MgHfPt (P4/nmm, No. 129)
functional: DFT (r2SCAN)
reflectance at 450 nm: 49 %
reflectance at 550 nm: 63 %
reflectance at 633 nm: 64 %
reflectance at 650 nm: 62 %